First-principles data

O-site N near the a-Al2O3/a-InGa3Zn2O8 interface, a-InGa3Zn2O8 side of interface 1, d = 0.2 Å / HSE06 (remark: one site in one model; shallow levels aren't counted; a nearby site is lower; a lower state of another sort isn't counted; includes a wider rearrangement of the stack; a more oxidized form may be more stable) / equilibrium charge state for E_F = E_VBM of a-InGa3Zn2O8: 5 e / charge state of lowest formation energy at the conduction band minimum of amorphous InGa3Zn2O8: -1 e
an O vacancy with added S near the interface of amorphous HfO2 on amorphous InGa3Zn2O8, 0.2 Å into the amorphous HfO2 from interface 1 / HISS (remark: one site in one model; shallow levels aren't counted; the passivant doesn't stay bonded at the defect; the defect moves or rebonds away from this site; includes a wider rearrangement of the stack; a more oxidized form may be more stable) / equilibrium charge state for E_F = E_VBM of a-InGa3Zn2O8: 6 e